FeNiSi8 [Cmmm] by BEEF-vdW -> density of states within about 0.2 eV of the Fermi level 0.226 states/eV per atom
CaMgZn2Al [I-4m2] by HSE06 hybrid DFT -> calculated band gap 0.00 eV
Ti2AgNiAl2 [P-6m2] by EAM (force field) -> shear modulus (Hill average) 21.85 GPa, Young's modulus (Hill average) 60.29 GPa, elastic constant C11 114.7 GPa, elastic constant C12 70.50 GPa, elastic constant C13 50.86 GPa, elastic constant C33 182.7 GPa
ordered Cs0.5Li0.5I [P4/nmm], uniaxial [001] strain of -1.5% by HSE06 hybrid DFT -> calculated band gap 4.79 eV